When the reaction Rh(C2H4)2(acac)* → Rh(CH3C(O)CHC(CH2)O)(C2H4)2* + H* on Rh(111) precovered with 7.6 CO per nm² (1.57 nm² cell, acac: acetylacetonate) is calculated with harmonic transition-state theory on rev-vdW-DF2 (remark: this method missed its lab check on clean surfaces' barriers; any barrier to entering the layer is left out; may be too fast, as any rise to the separated fragments isn't counted), the base-10 logarithm of the reaction probability per incident gas molecule at 300 °C, if not blocked by the layer is 0.0.
We ran harmonic transition-state theory on RPBE//rev-vdW-DF2 on the reaction Ru(acac)2(CO)2* → Ru(acac)2(CO)* + CO* on Ru(10-15) precovered with 8.9 H per nm² (1.69 nm² cell, acac: acetylacetonate) (remark: any barrier to entering the layer is left out; may be too fast, as any rise to the separated fragments isn't counted) and found that its base-10 logarithm of the reaction probability per incident gas molecule at 300 °C, if not blocked by the layer is -17.3.
We ran harmonic transition-state theory on rev-vdW-DF2 on CH₃OH* → CH₃O* + H* on Ir(111) precovered with 1.9 hfac nm⁻² (1.61 nm² cell, hfac: hexafluoroacetylacetonate) (remark: this method missed its lab check on clean surfaces' barriers; the barrier may be too high, as the path starts above the reactants' lowest state; any barrier to entering the layer is left out) and found that its base-10 logarithm of the reaction probability per incident gas molecule at 300 °C, if not blocked by the layer is -4.1.
We ran harmonic transition-state theory on RPBE//rev-vdW-DF2 on the reaction Mo(CH2CHCH2)Cp(CO)2* → Mo(cyclo[CCHCHCHCH])(CH2CHCH2)(CO)2* + H* on Mo(110) precovered with 4.6 O per nm² (1.75 nm² surface supercell) (remark: the barrier may be too high, as the path starts above the reactants' lowest state; any barrier to entering the layer is left out; may be too fast, as any rise to the separated fragments isn't counted) and found that its base-10 logarithm of the reaction probability per incident gas molecule at 300 °C, if not blocked by the layer is -7.7.